DFT results

PBEsol ΔSCF on r2SCAN+rVV10 geometries predicts that a surface Zn atom (bonded to 3 O, and to N of the adsorbate; 1.2 Å below the adsorbate-free surface's top heavy atom) beside intact adsorbed pyridine on amorphous InGaZnO4 surface at a coverage of 6.9 OH per nm² (areal coverage of 0.86 per square nanometer) (remark: its lab check passed, but had no case like this; one small patch, and a learned potential made the glass; the surface is metastable, as it has a lower form; a bond of the surface opens) has a zinc 2p3/2 core-electron binding energy shift (ΔCEBE) from the same level in the substrate of 0.03 eV.